Calculations on TaF5 on the Si-terminated (10-12) surface of TaSi2 precovered with 13.8 H/nm² (lateral cell area: 1.53 nm²) with rev-vdW-DF2 yield a longest Ta–F bond in the adsorbed species of 1.90 Å.